Calculated properties

DFT (r2SCAN) predicts that Zr6MnAg (space group I4/mmm) has an atomic volume of 21 A^3/atom. DFT (r2SCAN) predicts that BaAgMgF6 (space group C2/m) has an atomic volume of 15 A^3/atom. r²SCAN+U predicts that BaAgCoF$_6$ (space group P1, #1) has an atomic volume of 14 A^3/atom. DFT (r2SCAN) gives Sc$_5$TiC$_4$ (space group C2/m, #12) an atomic volume of 15 A^3/atom. DFT (r2SCAN) predicts that SrAgGa$_2$ (space group R$\bar{3}$m, #166) has an atomic volume of 24 A^3/atom. r²SCAN+rVV10 gives Mg$_3$Ga$_2$Se$_6$ (space group R3, #146) an atomic volume of 26 A^3/atom. r²SCAN+rVV10 gives Rb$_2$HgSe (space group Fm$\bar{3}$m, #225) an atomic volume of 34 A^3/atom. DFT (r2SCAN) predicts that CaLaY$_2$Ru (space group P4/mmm, #123) has an atomic volume of 34 A^3/atom. r²SCAN+rVV10 gives Ba$_2$MnHfSe$_5$ (space group Cmc2$_1$, #36) an atomic volume of 28 A^3/atom. DFT (r2SCAN) predicts that Sc$_2$Zn$_2$In (space group Cmmm, #65) has an atomic volume of 19 A^3/atom. r²SCAN+rVV10 gives K3Y2USe6 (space group C2/m, no. 12) an atomic volume of 29 A^3/atom. DFT (r2SCAN) predicts that La$_2$ZnSn (space group P4/mmm, #123) has an atomic volume of 29 A^3/atom.